DFT results

compound & case & theory & remark & adsorption energy before reaction (negative if bound) [eV] & reaction energy (from the separated reactants to the separated products) [eV] & reaction energy (from the separated reactants to the adsorbed products, before desorption) [eV] & desorption energy of the gaseous product [eV] \\
\hline
α-cristobalite SiO2(101) with 4.9 single silanols per nm² & reaction O-B(OMe)2* + H2O → O-B(OH)(OMe)* + MeOH (co-reactant's ligand exchange; following O-H* + B(OMe)3 → O-B(OMe)2* + MeOH; the grafted B is bonded to one O of the surface), 1.63 nm² cell & HSE06-D3(BJ)//r²SCAN+rVV10 with a ωB97M-V cluster correction & not checked against measurements & -0.74 & 0.35 & -0.41 & 0.75 \\